MgYScAu2 (space group I-4m2, No. 119) by r2SCAN meta-GGA → formation energy from the elements -0.67 eV/atom
Rb3ClBr2 (space group P-3m1) by rSCAN → formation energy from the elements -2.08 eV/atom
La2In2O2Se3S (space group Pmc21, No. 26) by DFT-LDA (remark: doubtful: it includes the strain energy of another functional's geometry) → formation energy from the elements -1.79 eV/atom
VMo (space group Fd-3m, No. 227) by PET-OMAD-S (machine-learned potential) → formation energy from the elements -0.12 eV/atom
Mg2Pd3Ga (space group P-3m1, No. 164) by OFR2 → formation energy from the elements -0.68 eV/atom
RaSrF2 (space group R-3m, No. 166) by GGA-PBEsol → formation energy from the elements -2.82 eV/atom
TiTaS3Se (space group P3m1, No. 156) by DFT-LDA → formation energy from the elements -1.26 eV/atom
CaYZn (space group I4mm, No. 107) by GGA-PBEsol → formation energy from the elements -0.16 eV/atom